Mg2CuZn in Cmcm, (100) surface; r2SCAN meta-GGA (remark: on (100), C next to Mg, H to Cu and Mg); barrier to splitting gaseous CH4 in r2SCAN 1.592 eV; energy of CH4's fragments side by side in r2SCAN 0.66 eV; transition-state energy for splitting CH4 in r2SCAN 1.59 eV